PBEsol predicts that Al2 Co1 Zn1 [Cmcm, No. 63] has a lowest optical phonon at the zone centre (negative if imaginary) of 88.93 cm⁻¹. PBEsol gives Lu2 N2 P1 [I4/mmm, No. 139] a lowest optical phonon at the zone centre (negative if imaginary) of 76.59 cm⁻¹.